DFT results

[r²SCAN] Au2AgBa [R-3m]: shortest Ag–Au bond length = 2.81 angstrom, shortest Ba–Au bond length = 3.35 angstrom
[r²SCAN] Al3CuLa3 [C2/m]: shortest Cu–Al bond length = 2.52 angstrom, dNN(Al–Al) = 2.60 angstrom, shortest La–Al bond length = 3.15 angstrom, shortest La–Cu bond length = 3.19 angstrom
[r2SCAN+rVV10] Ag3CaTe3 [R-3]: shortest Ag–Te bond length = 2.80 angstrom, shortest Ca–Te bond length = 3.14 angstrom
[r²SCAN] Ba2PtSi [Amm2]: shortest Pt–Si bond length = 2.40 angstrom, shortest Ba–Si bond length = 3.25 angstrom, shortest Ba–Pt bond length = 3.30 angstrom
[r²SCAN] ReGd2O5 [I4/m]: shortest Re–O bond length = 1.91 angstrom, shortest Gd–O bond length = 2.30 angstrom
[r²SCAN] Cu2Pd6La3 [Im-3m]: shortest Pd–Cu bond length = 2.64 angstrom, shortest La–Pd bond length = 2.98 angstrom
[r²SCAN] Ga4Nb2Ti [I4/mmm]: dNN(Ga–Ga) = 2.61 angstrom, shortest Nb–Ga bond length = 2.72 angstrom, shortest Ti–Ga bond length = 2.74 angstrom
[r²SCAN] Cu5Pd4Si [P-1]: shortest Pd–Si bond length = 2.40 angstrom, dNN(Cu–Cu) = 2.51 angstrom
[r2SCAN+rVV10] TiNbO5H [Pnma]: shortest O–H bond length = 1.01 angstrom, shortest Nb–O bond length = 1.73 angstrom, shortest Ti–O bond length = 1.76 angstrom
[r²SCAN] LaYCr2C3 [Cm]: shortest Cr–C bond length = 1.88 angstrom, shortest Y–C bond length = 2.49 angstrom, shortest La–C bond length = 2.60 angstrom
[r²SCAN] VNbTa2 [P4/mmm]: shortest Ta–V bond length = 2.78 angstrom, shortest Ta–Nb bond length = 2.85 angstrom
[r²SCAN] In2Pd8P [P4/mmm]: shortest Pd–P bond length = 2.42 angstrom, dNN(Pd–Pd) = 2.79 angstrom, shortest Pd–In bond length = 2.80 angstrom
[r2SCAN+rVV10] Br3Cl [P-1]: shortest Br–Cl bond length = 2.27 angstrom, dNN(Br–Br) = 2.36 angstrom
[r2SCAN+rVV10] MoRb2Se2S [C2/m]: shortest Mo–S bond length = 2.30 angstrom, shortest Mo–Se bond length = 2.37 angstrom, shortest Rb–Se bond length = 3.34 angstrom
[r²SCAN] Ga8Pd4Y [I4/mmm]: shortest Pd–Ga bond length = 2.60 angstrom, dNN(Ga–Ga) = 2.63 angstrom, shortest Y–Ga bond length = 3.05 angstrom
[r2SCAN+rVV10] NpDy3Rb3S8 [R-3m]: shortest Np–S bond length = 2.71 angstrom, shortest Dy–S bond length = 2.75 angstrom, shortest Rb–S bond length = 3.32 angstrom